First-principles data

With r2SCAN+rVV10 shifted to the HSE06 gap, we obtain for BaSbSe2F (space group P-1) a calculated blueshift of the absorption onset from the bandgap of 0.28 eV, a direct absorption onset at α = 10 μm⁻¹ of 2.44 eV, an α_direct at λ = 589 nm of 0.00 per μm and a theoretical maximum power conversion efficiency of a 0.5 μm thick solar cell from direct absorption of 16.5 %.

With r2SCAN + SOC, we obtain for Y3AgSiSe7 (space group P63) an electronic band gap at the r2SCAN+SOC level of 1.86 eV.